{"compound": "a single W adatom on Hf(0001)", "method": "PBEsol", "remark": "functionals disagree on its spin", "energy change on exchange with a surface atom [eV]": -1.604}